Calculated properties

orthorhombic Fe3B (space group Pnma), at 600 K
functional: DFT (r2SCAN)
wavenumber below which vibrational modes carry 50% of the heat current: 96 1/cm
wavenumber below which vibrational modes carry 90% of the heat current: 209 1/cm

Pb2NdAl3O8 (space group Pn-3m), 300 K
functional: DFT (r2SCAN)
wavenumber below which vibrational modes carry 50% of the heat current: 64 1/cm
wavenumber below which vibrational modes carry 90% of the heat current: 489 1/cm

α-Tb2S3, 300 K
functional: DFT (r2SCAN)
wavenumber below which vibrational modes carry 50% of the heat current: 51 1/cm
wavenumber below which vibrational modes carry 90% of the heat current: 117 1/cm

Ge2TeS2 (space group Cc), 300 K
functional: r2SCAN+rVV10
wavenumber below which vibrational modes carry 50% of the heat current: 22 1/cm
wavenumber below which vibrational modes carry 90% of the heat current: 101 1/cm

LaY3Sc4O12 (space group Pm), 600 K
functional: DFT (r2SCAN)
wavenumber below which vibrational modes carry 50% of the heat current: 63 1/cm
wavenumber below which vibrational modes carry 90% of the heat current: 328 1/cm

Y2Cu2O5 (space group Pnma), 300 K
functional: DFT (r2SCAN)
wavenumber below which vibrational modes carry 50% of the heat current: 48 1/cm
wavenumber below which vibrational modes carry 90% of the heat current: 122 1/cm

MgZr2O5 (space group Cmcm), 600 K
functional: DFT (r2SCAN)
wavenumber below which vibrational modes carry 50% of the heat current: 60 1/cm
wavenumber below which vibrational modes carry 90% of the heat current: 243 1/cm

Ba2(BO3)Br (space group P-3m1), 600 K
functional: DFT (r2SCAN)
wavenumber below which vibrational modes carry 50% of the heat current: 34 1/cm
wavenumber below which vibrational modes carry 90% of the heat current: 116 1/cm

TiV2O6 (space group Cm), 600 K
functional: r2SCAN+U
wavenumber below which vibrational modes carry 50% of the heat current: 72 1/cm
wavenumber below which vibrational modes carry 90% of the heat current: 268 1/cm

BaMnP2O7 (space group P21/c), at 300 K
functional: r2SCAN+U
wavenumber below which vibrational modes carry 50% of the heat current: 41 1/cm
wavenumber below which vibrational modes carry 90% of the heat current: 144 1/cm

Ca2BiO2(AsO4) (space group Cmc21), 600 K
functional: DFT (r2SCAN)
wavenumber below which vibrational modes carry 50% of the heat current: 46 1/cm
wavenumber below which vibrational modes carry 90% of the heat current: 343 1/cm

ScTaP (space group Pnma), 600 K
functional: DFT (r2SCAN)
wavenumber below which vibrational modes carry 50% of the heat current: 74 1/cm
wavenumber below which vibrational modes carry 90% of the heat current: 164 1/cm

MgAs2O6 (space group P63/mcm), at 300 K
functional: DFT (r2SCAN)
wavenumber below which vibrational modes carry 50% of the heat current: 106 1/cm
wavenumber below which vibrational modes carry 90% of the heat current: 303 1/cm

monoclinic Y4Al2O9, 300 K
functional: DFT (r2SCAN)
wavenumber below which vibrational modes carry 50% of the heat current: 48 1/cm
wavenumber below which vibrational modes carry 90% of the heat current: 232 1/cm

VSiO3 (space group C2/c), 300 K
functional: r2SCAN+U
wavenumber below which vibrational modes carry 50% of the heat current: 95 1/cm
wavenumber below which vibrational modes carry 90% of the heat current: 230 1/cm

AlSiSe (space group R-3m), 600 K
functional: r2SCAN+rVV10
wavenumber below which vibrational modes carry 50% of the heat current: 67 1/cm
wavenumber below which vibrational modes carry 90% of the heat current: 165 1/cm

NaBaP (space group P-62m), 600 K
functional: r2SCAN+rVV10
wavenumber below which vibrational modes carry 50% of the heat current: 43 1/cm
wavenumber below which vibrational modes carry 90% of the heat current: 133 1/cm

ScF3 (space group R-3c), at 300 K
functional: DFT (r2SCAN)
wavenumber below which vibrational modes carry 50% of the heat current: 173 1/cm
wavenumber below which vibrational modes carry 90% of the heat current: 377 1/cm

ZrPO4 (space group Cm), 300 K
functional: DFT (r2SCAN)
wavenumber below which vibrational modes carry 50% of the heat current: 66 1/cm
wavenumber below which vibrational modes carry 90% of the heat current: 167 1/cm

YAgHfS4 (space group Imma), 300 K
functional: DFT (r2SCAN)
wavenumber below which vibrational modes carry 50% of the heat current: 32 1/cm
wavenumber below which vibrational modes carry 90% of the heat current: 111 1/cm

Sr3SiO5 (space group P4/ncc), 600 K
functional: DFT (r2SCAN)
wavenumber below which vibrational modes carry 50% of the heat current: 61 1/cm
wavenumber below which vibrational modes carry 90% of the heat current: 354 1/cm

Hg3(BO3)2 (space group R-3c), 300 K
functional: r2SCAN+rVV10
wavenumber below which vibrational modes carry 50% of the heat current: 34 1/cm
wavenumber below which vibrational modes carry 90% of the heat current: 178 1/cm

β-Al2TiO5, 300 K
functional: DFT (r2SCAN)
wavenumber below which vibrational modes carry 50% of the heat current: 87 1/cm
wavenumber below which vibrational modes carry 90% of the heat current: 331 1/cm

ordered inverse spinel Mg2SnO4 (space group P4122), 300 K
functional: DFT (r2SCAN)
wavenumber below which vibrational modes carry 50% of the heat current: 65 1/cm
wavenumber below which vibrational modes carry 90% of the heat current: 116 1/cm

monoclinic Nb6C5 (space group C2/m), 600 K
functional: DFT (r2SCAN)
wavenumber below which vibrational modes carry 50% of the heat current: 139 1/cm
wavenumber below which vibrational modes carry 90% of the heat current: 219 1/cm

Mg4Te3Se (space group R3m), 300 K
functional: r2SCAN+rVV10
wavenumber below which vibrational modes carry 50% of the heat current: 38 1/cm
wavenumber below which vibrational modes carry 90% of the heat current: 79 1/cm

MgIn2Te4 (space group I-4), 600 K
functional: r2SCAN+rVV10
wavenumber below which vibrational modes carry 50% of the heat current: 26 1/cm
wavenumber below which vibrational modes carry 90% of the heat current: 52 1/cm

8H-Ba2CrTaO6, 600 K
functional: r2SCAN+U
wavenumber below which vibrational modes carry 50% of the heat current: 64 1/cm
wavenumber below which vibrational modes carry 90% of the heat current: 276 1/cm

Zr5Te4 (space group I4/m), 600 K
functional: DFT (r2SCAN)
wavenumber below which vibrational modes carry 50% of the heat current: 46 1/cm
wavenumber below which vibrational modes carry 90% of the heat current: 116 1/cm

rhombohedral La2CoMnO6, 600 K
functional: r2SCAN+U
wavenumber below which vibrational modes carry 50% of the heat current: 109 1/cm
wavenumber below which vibrational modes carry 90% of the heat current: 478 1/cm

Ti3SnO8 (space group P2), 600 K
functional: DFT (r2SCAN)
wavenumber below which vibrational modes carry 50% of the heat current: 83 1/cm
wavenumber below which vibrational modes carry 90% of the heat current: 264 1/cm

orthorhombic LiGaSe2, 300 K
functional: DFT (r2SCAN)
wavenumber below which vibrational modes carry 50% of the heat current: 36 1/cm
wavenumber below which vibrational modes carry 90% of the heat current: 82 1/cm